Simulation summary

We ran scalar-relativistic Hartree-Fock on the As + Cd system (two neutral atoms in free space) (lowest state found, classical two-body scattering using the repulsive portion of V(R), COM collision energy) (remark: not checked against measurements) and found that its momentum-transfer cross section (at 100 eV) is 4.59 Å², its momentum-transfer cross section (at 300 eV) is 2.95 Å², its momentum-transfer cross section (at 1000 eV) is 1.63 Å² and its momentum-transfer cross section (at 3000 eV) is 0.853 Å².
When substitutional tantalum on the aluminum site (Ta_Al) in copper dialuminide in I4/mcm, #140 is calculated with LAK + defect scattering theory (remark: not checked against measurements), the residual resistivity in the dilute limit (averaged over directions) is 13.9 μΩ cm per at.%.
We ran r2SCAN+rVV10 on the (001) surface of θ (C2/m) Al2O3 (with water at a chemical potential of -1.0 eV from a free molecule's energy at 0 K, lowest termination found) (remark: not checked against measurements) and found that its water coverage is 5.9 H2O per nm².
When CHCHCHCHC* + O* → CHCCHCHC* + OH* on W(110) is calculated with rev-vdW-DF2, the C-H distance in the transition state (breaking bond) is 1.69 Å, the H-O distance in the transition state (forming bond) is 1.32 Å, the magnitude of the transition state's imaginary frequency (rigid slab) is 1526 cm-1, the net Bader charge on the adsorbate in the transition state is -2.95 e and the zero-point correction to the forward barrier is -0.16 eV.
When a surface Mo atom (bonded to O and 10 Mo, and to O and C of the adsorbate; 1.1 Å below the adsorbate-free surface's top heavy atom) beside reacted tricarbonyl(2,3-dimethylbutadiene)ruthenium (split into C8H10O2Ru (on Mo and O) and CO (on Mo)) on O(2×1)/Mo(110) with threefold-hollow adsorption at θ_O = 0.5 (coverage 0.89 × 10¹⁴ cm⁻²) is calculated with r2SCAN+rVV10 (remark: other products may be lower), the bond length Mo-O is 2.06 Å, the shortest bond length Mo-Mo is 2.62 Å, the longest bond length Mo-Mo is 3.18 Å, the bond length Mo-O (to the adsorbate) is 2.34 Å and the bond length Mo-C (to the adsorbate) is 2.41 Å.
When substitutional germanium on the hafnium site (Ge_Hf) in HZO in Cmmm, #65 is calculated with r2SCAN with HSE06 band edges, the zero phonon line (hole capture at charge -2) is 3.39 eV, the relaxation energy (hole capture at charge -2) is 1.19 eV, the mean phonon energy (hole capture at charge -2) is 61 meV, the lower bound on the Huang Rhys factor (hole capture at charge -2) is 19.6, the classical barrier to nonradiative capture (hole capture at charge -2) is 1.01 eV and the emission width at 300 K (hole capture at charge -2) is 0.70 eV.
When the reaction Ru(PhEt)(chd)(g) + 5 CH3CH2OH(g) → Ru(s) + 5 CH3CHO(g) + 7 C2H4(g) (PhEt: ethylbenzene, chd: 1,3-cyclohexadiene) is calculated with CCSD(T) with measured sublimation enthalpies, the reaction enthalpy at 298 K is 5.45 eV.
When gaseous PbBr⁻ (anion of: lead monobromide) is calculated with ωB97M-V//ωB97X-D3(BJ), the ground-state spin multiplicity is 3.